First-principles data

With HSE06, we obtain for hydrogen interstitial defect in amorphous In-Sn-Zn oxide of metal composition In:Sn:Zn = 4:1:1 (site-averaged) (remark: a learned potential made the glass; not checked against measurements; some of its traps are shallow in r2SCAN, and may ionise in a larger cell) a total energy of the O–H configuration with two electrons trapped nearby minus that of the hydride, both at charge -1 of -0.55 eV.
With HSE06 (relaxed in HSE06), we obtain for interstitial H in non-crystalline In-Zn oxide of metal ratio In:Zn = 1:3 (site-averaged) (remark: a learned potential made the glass; not checked against measurements; some of its traps are shallow in r2SCAN, and may ionise in a larger cell) a total energy of the O–H configuration with two electrons trapped nearby minus that of the hydride, both at charge -1 of -0.14 eV.
With HSE06, we obtain for hydrogen interstitial defect in amorphous In-Ga-Sn oxide of metal composition In:Ga:Sn = 1:1:1 (site-averaged) (remark: a learned potential made the glass; not checked against measurements; some of its traps are shallow in r2SCAN, and may ionise in a larger cell) a total energy of the O–H configuration with two electrons trapped nearby minus that of the hydride, both at charge -1 of -1.07 eV.
With HISS, we obtain for interstitial H in amorphous In-Sn oxide (In:Sn = 9:1) (mean over sites) (remark: a learned potential made the glass; not checked against measurements; some of its traps are shallow in r2SCAN, and may ionise in a larger cell) a total energy of the O–H configuration with two electrons trapped nearby minus that of the hydride, both at charge -1 of -0.02 eV.